{"compound": "Ca2P2S6", "space_group": "R-3, rhombohedral", "method": "r2SCAN+rVV10", "electron DOS effective mass [m0]": 4.0, "effective density of states in the conduction band at 300 K [per cm³]": 2e+20, "energy separation to the next conduction band [eV]": 0.73, "effective mass of holes [m0]": 2.0, "hole density-of-states effective mass [m0]": 5.8, "effective density of states at the valence band edge at 300 K [per cm³]": 3.5e+20}
{"compound": "Cs3La2CeTe6", "space_group": "C2/m", "method": "r2SCAN+rVV10", "electron DOS effective mass [m0]": 14, "effective density of states in the conduction band at 300 K [per cm³]": 1.3e+21, "E(next same-spin CB) − E(lowest CB) [eV]": 0.00, "E_CBM(opposite spin) − E_CBM [eV]": 0.07, "hole density-of-states effective mass [m0]": 17, "effective density of states at the valence band edge at 300 K [per cm³]": 1.8e+21}
{"compound": "alpha-dizirconium oxide phosphate", "method": "r²SCAN", "electron DOS effective mass [m0]": 4.0, "effective density of states in the conduction band at 300 K [per cm³]": 2e+20, "energy separation to the next conduction band [eV]": 0.11, "effective mass of holes [m0]": 4.3, "hole density-of-states effective mass [m0]": 6.7, "effective density of states at the valence band edge at 300 K [per cm³]": 4.3e+20}
{"compound": "Ca2Cd2As3", "space_group": "C2/m, monoclinic", "method": "r²SCAN", "electron DOS effective mass [m0]": 0.34, "effective density of states in the conduction band at 300 K [per cm³]": 4.9e+18, "energy separation to the next conduction band [eV]": 0.51, "effective mass of holes [m0]": 0.35, "hole density-of-states effective mass [m0]": 0.91, "effective density of states at the valence band edge at 300 K [per cm³]": 2.2e+19}
{"compound": "Ca2MgAs2", "space_group": "Cmc2_1, orthorhombic", "method": "r2SCAN+rVV10", "electron DOS effective mass [m0]": 0.53, "effective density of states in the conduction band at 300 K [per cm³]": 9.8e+18, "energy separation to the next conduction band [eV]": 0.92, "effective mass of holes [m0]": 0.83, "hole density-of-states effective mass [m0]": 1.3, "effective density of states at the valence band edge at 300 K [per cm³]": 3.8e+19}
{"compound": "K3LaBi2O6", "space_group": "P-3m1, trigonal", "method": "r²SCAN", "electron DOS effective mass [m0]": 1.5, "effective density of states in the conduction band at 300 K [per cm³]": 4.6e+19, "energy separation to the next conduction band [eV]": 0.74, "effective mass of holes [m0]": 3.6, "hole density-of-states effective mass [m0]": 10, "effective density of states at the valence band edge at 300 K [per cm³]": 8.1e+20}
{"compound": "zeolite ABW-type LiZnAsO4·H2O", "method": "r²SCAN", "electron DOS effective mass [m0]": 0.48, "effective density of states in the conduction band at 300 K [per cm³]": 8.4e+18, "energy separation to the next conduction band [eV]": 1.19, "effective mass of holes [m0]": 9.1, "hole density-of-states effective mass [m0]": 10, "effective density of states at the valence band edge at 300 K [per cm³]": 8.2e+20}
{"compound": "C14H18Ag2I4N2", "space_group": "P-1", "method": "r2SCAN+rVV10", "electron DOS effective mass [m0]": 4.4, "effective density of states in the conduction band at 300 K [per cm³]": 2.3e+20, "energy separation to the next conduction band [eV]": 0.17, "effective mass of holes [m0]": 2.6, "hole density-of-states effective mass [m0]": 3.8, "effective density of states at the valence band edge at 300 K [per cm³]": 1.9e+20}
{"compound": "KTlHgSnTe4", "space_group": "I222, orthorhombic", "method": "r2SCAN+rVV10", "electron DOS effective mass [m0]": 0.75, "effective density of states in the conduction band at 300 K [per cm³]": 1.6e+19, "energy separation to the next conduction band [eV]": 1.13, "effective mass of holes [m0]": 0.92, "hole density-of-states effective mass [m0]": 2.6, "effective density of states at the valence band edge at 300 K [per cm³]": 1.1e+20}
{"compound": "FrCeTe2", "space_group": "R-3m", "method": "r2SCAN+rVV10", "electron DOS effective mass [m0]": 21, "effective density of states in the conduction band at 300 K [per cm³]": 2.3e+21, "E(next same-spin CB) − E(lowest CB) [eV]": 0.00, "hole density-of-states effective mass [m0]": 26, "effective density of states at the valence band edge at 300 K [per cm³]": 3.3e+21, "spacing between the uppermost valence band and the next one of like spin [eV]": 0.82}
{"compound": "Na3GdBr6", "space_group": "P2_1/c, monoclinic", "method": "r2SCAN+rVV10", "electron DOS effective mass [m0]": 31, "effective density of states in the conduction band at 300 K [per cm³]": 4.3e+21, "E(next same-spin CB) − E(lowest CB) [eV]": 0.00, "E_CBM(opposite spin) − E_CBM [eV]": 1.07, "effective mass of holes [m0]": 1.9, "hole density-of-states effective mass [m0]": 1.5}
{"compound": "Ba2PdIrO6", "space_group": "C2/m, monoclinic", "method": "r²SCAN", "electron DOS effective mass [m0]": 13, "effective density of states in the conduction band at 300 K [per cm³]": 1.2e+21, "E(next same-spin CB) − E(lowest CB) [eV]": 0.43, "effective mass of holes [m0]": 7.0, "hole density-of-states effective mass [m0]": 11, "effective density of states at the valence band edge at 300 K [per cm³]": 9.4e+20}
{"compound": "Yb2HfH8", "space_group": "Imm2, orthorhombic", "method": "r²SCAN", "electron DOS effective mass [m0]": 2.3, "effective density of states in the conduction band at 300 K [per cm³]": 8.6e+19, "energy separation to the next conduction band [eV]": 1.98, "effective mass of holes [m0]": 5.5, "hole density-of-states effective mass [m0]": 4.1, "effective density of states at the valence band edge at 300 K [per cm³]": 2.1e+20}
{"compound": "Rb3Ca2RhO6", "space_group": "C2/m, monoclinic", "method": "r²SCAN", "electron DOS effective mass [m0]": 3.9, "effective density of states in the conduction band at 300 K [per cm³]": 2e+20, "E(next same-spin CB) − E(lowest CB) [eV]": 0.04, "E_CBM(opposite spin) − E_CBM [eV]": 1.87, "effective mass of holes [m0]": 8.3, "hole density-of-states effective mass [m0]": 9.0}
{"compound": "Cs4Sn3Br10", "space_group": "I4/mmm, tetragonal", "method": "r2SCAN+rVV10", "electron DOS effective mass [m0]": 0.73, "effective density of states in the conduction band at 300 K [per cm³]": 1.6e+19, "energy separation to the next conduction band [eV]": 0.00, "effective mass of holes [m0]": 0.14, "hole density-of-states effective mass [m0]": 0.32, "effective density of states at the valence band edge at 300 K [per cm³]": 4.5e+18}
{"compound": "C4H10N4Si", "space_group": "P2_1, monoclinic", "method": "r2SCAN+rVV10", "electron DOS effective mass [m0]": 17, "effective density of states in the conduction band at 300 K [per cm³]": 1.7e+21, "energy separation to the next conduction band [eV]": 0.00, "effective mass of holes [m0]": 17, "hole density-of-states effective mass [m0]": 20, "effective density of states at the valence band edge at 300 K [per cm³]": 2.3e+21}
{"compound": "GdYO2(OH)2", "space_group": "Pm, monoclinic", "method": "r²SCAN", "electron DOS effective mass [m0]": 0.62, "effective density of states in the conduction band at 300 K [per cm³]": 1.2e+19, "E(next same-spin CB) − E(lowest CB) [eV]": 0.38, "effective mass of holes [m0]": 1.9, "hole density-of-states effective mass [m0]": 2.6, "effective density of states at the valence band edge at 300 K [per cm³]": 1e+20}
{"compound": "Ca6Ni5O15", "space_group": "P2_1, monoclinic", "method": "r2SCAN+U", "electron DOS effective mass [m0]": 8.2, "effective density of states in the conduction band at 300 K [per cm³]": 5.8e+20, "E(next same-spin CB) − E(lowest CB) [eV]": 0.01, "effective mass of holes [m0]": 39, "hole density-of-states effective mass [m0]": 16, "effective density of states at the valence band edge at 300 K [per cm³]": 1.6e+21}
{"compound": "La2Zn2SbAsO2", "space_group": "P4mm, tetragonal", "method": "r²SCAN", "electron DOS effective mass [m0]": 0.32, "effective density of states in the conduction band at 300 K [per cm³]": 4.5e+18, "energy separation to the next conduction band [eV]": 0.79, "effective mass of holes [m0]": 0.37, "hole density-of-states effective mass [m0]": 1.8, "effective density of states at the valence band edge at 300 K [per cm³]": 5.9e+19}
{"compound": "NpSnF6", "space_group": "Fm-3m, cubic", "method": "r²SCAN", "electron DOS effective mass [m0]": 31, "effective density of states in the conduction band at 300 K [per cm³]": 4.4e+21, "E(next same-spin CB) − E(lowest CB) [eV]": 0.12, "spacing between the uppermost valence band and the next one of like spin [eV]": 0.00}
{"compound": "YRuH5", "space_group": "Immm, orthorhombic", "method": "r²SCAN", "electron DOS effective mass [m0]": 3.4, "effective density of states in the conduction band at 300 K [per cm³]": 1.5e+20, "energy separation to the next conduction band [eV]": 1.79, "effective mass of holes [m0]": 1.5, "hole density-of-states effective mass [m0]": 1.8, "effective density of states at the valence band edge at 300 K [per cm³]": 6.3e+19}
{"compound": "TlAg2NiF8", "space_group": "P2/m, monoclinic", "method": "r2SCAN+U", "electron DOS effective mass [m0]": 9.1, "effective density of states in the conduction band at 300 K [per cm³]": 6.9e+20, "E(next same-spin CB) − E(lowest CB) [eV]": 0.86, "effective mass of holes [m0]": 1.5, "hole density-of-states effective mass [m0]": 2.9, "effective density of states at the valence band edge at 300 K [per cm³]": 1.2e+20}
{"compound": "orthorhombic gallium sesquiselenide", "method": "r2SCAN+rVV10", "electron DOS effective mass [m0]": 0.17, "effective density of states in the conduction band at 300 K [per cm³]": 1.7e+18, "energy separation to the next conduction band [eV]": 1.30, "effective mass of holes [m0]": 0.82, "hole density-of-states effective mass [m0]": 1.4, "effective density of states at the valence band edge at 300 K [per cm³]": 4.1e+19}
{"compound": "Cs2KRuOF5", "space_group": "I4mm", "method": "r²SCAN", "electron DOS effective mass [m0]": 13, "effective density of states in the conduction band at 300 K [per cm³]": 1.2e+21, "E(next same-spin CB) − E(lowest CB) [eV]": 0.00, "hole density-of-states effective mass [m0]": 26, "effective density of states at the valence band edge at 300 K [per cm³]": 3.4e+21, "spacing between the uppermost valence band and the next one of like spin [eV]": 0.35}
{"compound": "TlH2AsO4", "space_group": "I-42d", "method": "r²SCAN", "electron DOS effective mass [m0]": 5.2, "effective density of states in the conduction band at 300 K [per cm³]": 3e+20, "energy separation to the next conduction band [eV]": 0.45, "effective mass of holes [m0]": 3.6, "hole density-of-states effective mass [m0]": 3.2, "effective density of states at the valence band edge at 300 K [per cm³]": 1.4e+20}
{"compound": "KBi3O4Br2", "space_group": "Amm2, orthorhombic", "method": "r²SCAN", "electron DOS effective mass [m0]": 1.0, "effective density of states in the conduction band at 300 K [per cm³]": 2.5e+19, "energy separation to the next conduction band [eV]": 0.84, "effective mass of holes [m0]": 2.3, "hole density-of-states effective mass [m0]": 8.2, "effective density of states at the valence band edge at 300 K [per cm³]": 5.9e+20}
{"compound": "Cs4FeO3", "space_group": "P-1, triclinic", "method": "r2SCAN+U+rVV10", "electron DOS effective mass [m0]": 0.49, "effective density of states in the conduction band at 300 K [per cm³]": 8.6e+18, "E(next same-spin CB) − E(lowest CB) [eV]": 0.29, "effective mass of holes [m0]": 31, "hole density-of-states effective mass [m0]": 15, "effective density of states at the valence band edge at 300 K [per cm³]": 1.5e+21}
{"compound": "usovite-type Ba2CaCuCr2F14", "method": "r2SCAN+U", "electron DOS effective mass [m0]": 20, "effective density of states in the conduction band at 300 K [per cm³]": 2.3e+21, "E(next same-spin CB) − E(lowest CB) [eV]": 0.00, "E_CBM(opposite spin) − E_CBM [eV]": 2.93, "hole density-of-states effective mass [m0]": 13, "effective density of states at the valence band edge at 300 K [per cm³]": 1.2e+21}
{"compound": "BaMoCl6", "space_group": "R-3, rhombohedral", "method": "r2SCAN+U+rVV10", "electron DOS effective mass [m0]": 0.85, "effective density of states in the conduction band at 300 K [per cm³]": 2e+19, "E(next same-spin CB) − E(lowest CB) [eV]": 2.64, "E_CBM(opposite spin) − E_CBM [eV]": 1.31, "effective mass of holes [m0]": 2.7, "hole density-of-states effective mass [m0]": 4.1}
{"compound": "SrSnSiO5", "space_group": "C2/c, monoclinic", "method": "r²SCAN", "electron DOS effective mass [m0]": 0.44, "effective density of states in the conduction band at 300 K [per cm³]": 7.2e+18, "energy separation to the next conduction band [eV]": 2.73, "effective mass of holes [m0]": 2.5, "hole density-of-states effective mass [m0]": 7.0, "effective density of states at the valence band edge at 300 K [per cm³]": 4.6e+20}
{"compound": "Li3Y3NpTe8", "space_group": "R-3m, rhombohedral", "method": "r2SCAN+rVV10", "electron DOS effective mass [m0]": 5.8, "effective density of states in the conduction band at 300 K [per cm³]": 3.5e+20, "E(next same-spin CB) − E(lowest CB) [eV]": 0.00, "effective mass of holes [m0]": 0.91, "hole density-of-states effective mass [m0]": 2.1, "effective density of states at the valence band edge at 300 K [per cm³]": 7.8e+19}
{"compound": "Ac2MnNpO8", "space_group": "P-1, triclinic", "method": "r²SCAN", "electron DOS effective mass [m0]": 21, "effective density of states in the conduction band at 300 K [per cm³]": 2.4e+21, "E(next same-spin CB) − E(lowest CB) [eV]": 0.02, "effective mass of holes [m0]": 8.4, "hole density-of-states effective mass [m0]": 8.7, "effective density of states at the valence band edge at 300 K [per cm³]": 6.5e+20}